Computed values

PBE0-D3(BJ)//ωB97X-D3(BJ) predicts that the gas-phase ion-pair formation e⁻ + SiH2FI → SiHFI⁺ + H⁻ + e⁻ (remark: not checked against measurements) has a thermodynamic threshold (T = 0 K) of 10.91 eV.

r2SCAN-D4//ωB97X-D3(BJ) gives the gas-phase dissociative electron attachment e⁻ + PI2 → PI + I⁻ (remark: not checked against measurements) a thermodynamic threshold (T = 0 K) of -0.93 eV.

CCSD(T)//ωB97X-D3(BJ) predicts that the ionizing collision of an electron with a free MoHF4 molecule producing MoHF3 + F⁺ + 2e (remark: not checked against measurements) has a thermodynamic threshold (T = 0 K) of 21.16 eV.

ωB97M-V//ωB97X-D3(BJ) gives the gas-phase dissociative electron attachment e⁻ + Hf(iPr)Cl3 → Hf(iPr)Cl2⁻ + Cl (remark: not checked against measurements) a thermodynamic threshold (T = 0 K) of 4.46 eV.

PBE0-D3(BJ)//ωB97X-D3(BJ) gives the gas-phase dissociative ionization e⁻ + Si2H5(NiPr2) → SiH3SiH2N(CH(CH3)2)CHCH3 + CH3⁺ + 2 e⁻ (parent molecule: (diisopropylamino)disilane) (remark: not checked against measurements) a thermodynamic threshold (T = 0 K) of 13.24 eV.

r2SCAN-D4//ωB97X-D3(BJ) predicts that the gas-phase dissociative ionization e⁻ + GeH3Ph → GeH3⁺ + Ph + 2 e⁻ (remark: not checked against measurements) has a thermodynamic threshold (T = 0 K) of 11.59 eV.

ωB97M-V//ωB97X-D3(BJ) gives the gas-phase electron-impact dissociative ionization e + TaHF → TaH⁺ + F + 2e (remark: not checked against measurements; a ground state's spin is unsure) a thermodynamic threshold (T = 0 K) of 13.59 eV.

ωB97M-V//ωB97X-D3(BJ) gives the Ir(CO)2 + Br⁻ channel of DEA to gaseous IrBr(CO)2 (remark: not checked against measurements) a thermodynamic threshold (T = 0 K) of -0.06 eV.

r2SCAN-D4//ωB97X-D3(BJ) gives the gas-phase ion-pair formation e⁻ + YMeCl2 → YCl2⁺ + CH3⁻ + e⁻ (remark: not checked against measurements) a thermodynamic threshold (T = 0 K) of 9.37 eV.

r2SCAN-D4//ωB97X-D3(BJ) gives the gas-phase dissociative ionization e⁻ + MoCp(NH2)2 → MoCp(NH2) + NH2⁺ + 2 e⁻ (remark: not checked against measurements; a ground state's spin is unsure) a thermodynamic threshold (T = 0 K) of 14.23 eV.

ωB97M-V//ωB97X-D3(BJ) gives the ionizing collision of an electron with a free S2Cl2 molecule producing SSCl + Cl⁺ + 2e (parent molecule: disulfur dichloride) (remark: not checked against measurements) a thermodynamic threshold (T = 0 K) of 15.20 eV.

r2SCAN-D4//ωB97X-D3(BJ) gives the GeHI + I⁻ channel of DEA to gaseous GeHI2 (remark: not checked against measurements) a thermodynamic threshold (T = 0 K) of -1.36 eV.

ωB97M-V//ωB97X-D3(BJ) gives the gas-phase dissociative electron attachment e⁻ + Si(NMe2)3(NEtMe) → Si(NMe2)2(NEtMe) + NMe2⁻ (remark: not checked against measurements) a thermodynamic threshold (T = 0 K) of 3.87 eV.

PBE0-D3(BJ)//ωB97X-D3(BJ) gives the gas-phase dissociative ionization e⁻ + GeEt → Ge⁺ + C2H5 + 2 e⁻ (remark: not checked against measurements) a thermodynamic threshold (T = 0 K) of 10.23 eV.

CCSD(T)//ωB97X-D3(BJ) predicts that the CI3⁻ + Cl dissociation channel of electron attachment to an isolated CClI3 molecule (remark: not checked against measurements) has a thermodynamic threshold (T = 0 K) of 0.29 eV.

ωB97M-V//ωB97X-D3(BJ) predicts that the gas-phase electron-impact dissociative ionization e + OsF2 → OsF⁺ + F + 2e (remark: not checked against measurements) has a thermodynamic threshold (T = 0 K) of 14.08 eV.